crystal	system	functional	remark	result
V_O near the a-Al2O3/a-SiO2 interface	5.4 Å deep in the a-Al2O3 layer measured from interface 2, bonded to 2 Al	r2SCAN	one site in one model; a nearby site is lower; a lower state of another sort isn't counted; includes a wider rearrangement of the stack; not converged with the cell's size; a lower structure may be missing; the same calculation in HSE06 missed its lab check	U_eff = E(q+1) + E(q−1) − 2E(q) at q = +1 -1.32 eV
threefold-coordinated Si atom with one dangling bond and three Si neighbours, near the interface between HfO2 and Si(001)	bottom interface Si(001)/HfO2, no. 2, 0.7 Å on the Si side	r2SCAN	one site in one model; the same calculation in HSE06 failed its lab check	U_eff = E(q+1) + E(q−1) − 2E(q) at q = 0 0.27 eV
substitutional N on the O site in amorphous In-Zn-O (In:Zn = 1:2)	in place of an O atom that had three Zn nearest neighbors at 1.86, 1.90 and 1.90 Å	HSE06 (relaxed in HSE06)	a learned potential made the glass; not checked against measurements, and a related check on crystals missed; one site in one model	correlation energy U including structural relaxation 0.14 eV
H interstitial near the interface between HfO2/SiO2 and Si0.75Ge0.25(001) strained to Si	6.6 Å inside Si0.75Ge0.25 from interface 4, where its bottom (001) surface meets SiO2, bonds to 2 Si in charge state +1 and to 1 Si in charge state -1	HISS	one site in one model; the same calculation in HSE06 missed its lab check	U_eff = E(q+1) + E(q−1) − 2E(q) at q = 0 -0.23 eV
N_O in amorphous In-Ga-Zn-O (In:Ga:Zn = 1:3:2)	mean value over the sites	DD-PBE0	a learned potential made the glass; not checked against measurements, and a related check on crystals missed; a single hole may be bound too weakly	correlation energy U including structural relaxation 0.10 eV
oxygen interstitial in a-In2O3	where, in charge state 0, a peroxide bond joins an O with 2.13 and 2.32 Å bonds to In and an O with 2.18, 2.20 and 2.47 Å bonds to In	r2SCAN	a learned potential made the glass; not checked against measurements, and a related check on crystals missed; a single hole may be bound too weakly; one site in one model; the holes would rather be in the valence band	correlation energy U including structural relaxation 0.51 eV
oxygen vacancy (V_O) in the vicinity of the SiO2/GaN(1-100) interface	5.4 Å deep in the a-SiO2 layer measured from interface 2, bonded to 2 Si	HSE06	one site in one model; this method missed its lab check	U_eff = E(q+1) + E(q−1) − 2E(q) at q = +1 -0.86 eV
interstitial O in non-crystalline In-Ga oxide of metal ratio In:Ga = 1:2	site that at defect charge 0 hosts a peroxo group, with two O–Ga bonds of 1.90 and 2.05 Å from one O and two of 1.97 and 2.01 Å from the other	HSE06 (relaxed in HSE06)	a learned potential made the glass; not checked against measurements, and a related check on crystals missed; one site in one model; includes a lasting rearrangement of the glass	correlation energy U including structural relaxation -0.95 eV
N_O in amorphous In-Ga-Zn-O (In:Ga:Zn = 1:1:4)	original O-site coordination: 1 Ga + 2 Zn at 1.82, 1.90 and 1.94 Å, respectively	HSE06	a learned potential made the glass; not checked against measurements, and a related check on crystals missed; a single hole may be bound too weakly; one site in one model	correlation energy U including structural relaxation 0.36 eV
a Si vacancy near the interface of SiO2 on Si(001) under 1.5% biaxial compression	2.1 Å into the Si from interface 1, at a site bonded to 4 Si	r2SCAN	one site in one model; not converged with the cell's size; the same calculation in HSE06 missed its lab check	U_eff = E(q+1) + E(q−1) − 2E(q) at q = +1 0.86 eV
an interstitial O2 molecule in amorphous In-Ga-Zn oxide (In:Ga:Zn = 5:1:6)	at a site beside a void where it rests at charge 0 as a triplet O2 molecule, with O bonded to Zn at 2.41 Å, and O bonded to Zn at 2.44 Å, Zn at 2.47 Å	DD-PBE0	a learned potential made the glass; not checked against measurements, and a related check on crystals missed; one site in one model	correlation energy U including structural relaxation 0.58 eV
interstitial O in amorphous In-Zn oxide (In:Zn = 1:1)	at a site where it rests at charge 0 as a peroxide ion, with O bonded to Zn at 1.99 Å, Zn at 2.16 Å, In at 2.21 Å, and O bonded to Zn at 2.12 Å, Zn at 2.19 Å, In at 2.30 Å	HISS	a learned potential made the glass; not checked against measurements, and a related check on crystals missed; a single hole may be bound too weakly; one site in one model	correlation energy U including structural relaxation -0.63 eV
O-site N dopant in low-density a-InGaZnO4 (4.75 g/cc)	O site originally coordinated by Ga (1.86 Å) and three Zn (1.96, 2.00 and 2.07 Å)	r2SCAN	a learned potential made the glass; not checked against measurements, and a related check on crystals missed; a single hole may be bound too weakly; one site in one model; the holes would rather be in the valence band	correlation energy U including structural relaxation 0.92 eV
interstitial H atom in the vicinity of the a-HfO2/a-SiO2 interface	depth of 5.5 Å in amorphous HfO2 from interface 2, 1 O neighbor(s) in charge state +2, 3 Hf neighbor(s) in charge state -1	TASK	one site in one model; the H stays a proton, with its electrons on the stack's own atoms; the same calculation in HSE06 missed its lab check	U_eff = E(q+1) + E(q−1) − 2E(q) at q = 0 -3.11 eV
a C dangling bond (backed by three Si, a C adatom on the hollow site) near the interface of SiO2 on the polar faces of 4H-SiC (model 4)	0.4 Å into the amorphous SiO2 from interface 1, the Si face, (0001), of 4H-SiC against SiO2	HSE06	one site in one model; this method missed its lab check	U_eff = E(q+1) + E(q−1) − 2E(q) at q = 0 1.93 eV
+2 charged peroxide defect (self-trapped holes) in amorphous indium gallium zinc oxide (In:Ga:Zn = 4:1:1)	localized within a few Å of an O site at the valence band maximum, originally coordinated by two Zn (1.92, 1.92 Å) and one In (2.04 Å)	DD-PBE0	a learned potential made the glass; not checked against measurements, and a related check on crystals missed; a single hole may be bound too weakly; one site in one model; includes a lasting rearrangement of the glass	correlation energy U including structural relaxation -0.83 eV